Calculated properties

We ran r2SCAN with spin–orbit coupling on 2H-silver indium oxide in P6₃/mmc (remark: The undoped crystal's own electrons and holes change the coefficient by 10 μV/K or more up to 10¹⁸ per cm³ at 600 K and up to 10¹⁹ at 900 K, and the second set's often at heavier doping and lower temperature too. Those values, of which some even have their sign reversed, hang on the gap, and on giving electrons and holes the same relaxation time. r2SCAN usually makes a gap too narrow. HSE06 gives these bands a gap of 1.64 eV) and found that its relaxation-time-normalized electrical conductivity of the undoped crystal parallel to the a axis at 600 K is 0.012 ×10¹⁸ per Ω m s, its relaxation-time-normalized electrical conductivity of the undoped crystal parallel to the a axis at 900 K is 0.20 ×10¹⁸ per Ω m s, its undoped conductivity σ along lattice vector c divided by scattering time τ at 600 K is 0.014 ×10¹⁸ per Ω m s and its undoped conductivity σ along lattice vector c divided by scattering time τ at 900 K is 0.24 ×10¹⁸ per Ω m s.